## Sn2S2SeTe (space group P3m1, #156), uniaxially strained by -1% along [1-100]
vdW-DF-cx results
DOS within ~0.2 eV of E_F: 0.249 states/eV per atom
energy difference ΔE with respect to the unstrained lattice: 0.551 meV/atom
uniaxial tensile stress (negative in compression): -0.639 GPa

## ScCu2Zn (space group Fm-3m, #225), using the ScAu2Zn cell parameters
HSE06 results
DOS within ~0.2 eV of E_F: 0.564 states/eV per atom
⟨v_F⟩: 5.790 10⁵ m/s

## Sn3TeS2Se3 (space group P3m1, #156)
r2SCAN+rVV10 results
DOS within ~0.2 eV of E_F: 0.141 states/eV per atom

## Lu2Zr2Ag (space group I4/mmm, #139)
r2SCAN results
DOS within ~0.2 eV of E_F: 1.223 states/eV per atom